Computed values

Mo2VNb5 (space group C2) by DFT (PBEsol) => lowest optical phonon at the zone centre (negative if imaginary) 156.0 cm⁻¹
ordered Ga0.5Al0.5P (space group R-3m), +1% biaxial strain in the (0001) plane by GFN1-xTB (tight binding) => lowest optical phonon at the zone centre (negative if imaginary) 50.85 cm⁻¹
InBaSiF (space group P4/nmm) by PET-MAD-S 1.6 (machine-learned potential) => lowest optical phonon at the zone centre (negative if imaginary) 54.05 cm⁻¹
ordered AlP0.8As0.2 (space group I-4m2) by r2SCAN meta-GGA => lowest optical phonon at the zone centre (negative if imaginary) 92.60 cm⁻¹, mean lattice thermal conductivity at 300 K 53.53 W/(m K), lattice thermal conductivity across the c axis at 300 K 64.26 W/(m K), mean lattice thermal conductivity at 300 K with a single isotope of each element 53.53 W/(m K)
AlBaSr2 (space group P4mm), on the lattice of Sr2CaAl by HISS => lowest optical phonon at the zone centre (negative if imaginary) 56.72 cm⁻¹
MgZnRh2N2 (space group P4/mmm) by HSE12s => lowest optical phonon at the zone centre (negative if imaginary) 63.00 cm⁻¹
B5N3PAs (space group Imm2) by GFN1-xTB (tight binding) => lowest optical phonon at the zone centre (negative if imaginary) 169.1 cm⁻¹
AlB2N3 (space group P63mc), -1% biaxial strain in the (0001) plane by r2SCAN meta-GGA => lowest optical phonon at the zone centre (negative if imaginary) 127.4 cm⁻¹, mean lattice thermal conductivity at 300 K 117.2 W/(m K), lattice thermal conductivity across the c axis at 300 K 139.0 W/(m K), lattice thermal conductivity along the c axis at 300 K 73.61 W/(m K), mean lattice thermal conductivity at 300 K with a single isotope of each element 125.7 W/(m K)
Co3TaTi4 (space group P4/mmm), +0.8% uniaxial strain along [110] by EAM (force field) => lowest optical phonon at the zone centre (negative if imaginary) 78.00 cm⁻¹
AuNiCaSi2 (space group I-4m2) by PET-OMat-S (machine-learned potential) => lowest optical phonon at the zone centre (negative if imaginary) 91.92 cm⁻¹
Ag2PtPd3S6 (space group P-3m1), at 4 GPa by HSE06 hybrid DFT => lowest optical phonon at the zone centre (negative if imaginary) 56.57 cm⁻¹
TiNbV4 (space group F-43m) by r2SCAN meta-GGA => lowest optical phonon at the zone centre (negative if imaginary) 78.02 cm⁻¹
Ga4Ca2Sr (space group Immm), +3.6% biaxial strain in the (001) plane by HSEsol => lowest optical phonon at the zone centre (negative if imaginary) 61.58 cm⁻¹
TiHfPb2O6 (space group Imm2), at 8 GPa by HSE06 hybrid DFT => lowest optical phonon at the zone centre (negative if imaginary) 41.21 cm⁻¹
Pb2Cu2ScCa (space group P-3m1), +1.5% biaxial strain in the (0001) plane by HISS => lowest optical phonon at the zone centre (negative if imaginary) 57.91 cm⁻¹
PdCaO3 (space group P6322) by DFT (PBEsol) => lowest optical phonon at the zone centre (negative if imaginary) 103.6 cm⁻¹, mean electronic relative permittivity 5.480, long-wavelength refractive index (mean over directions) 2.341, birefringence (extraordinary less ordinary index) 0.707